Calculated properties

According to PET-OMAD-S (machine-learned potential), Cd₅SSeTe₃ [R3m, No. 160] (uniaxially strained by +1.6% along [0001], zero transverse strain) (remark: without LO-TO splitting) has a highest Γ-point phonon frequency of 260 cm-1.